* reaction HCOOH* → HCO* + OH* on Mo(110) precovered with 1.7 PhEt per nm², 1.75 nm² cell, PhEt: ethylbenzene: r2SCAN+rVV10//rev-vdW-DF2 (remark: not checked against measurements; the search may have missed a lower arrangement of the layer) energy of reaction with all species adsorbed separately -1.45 eV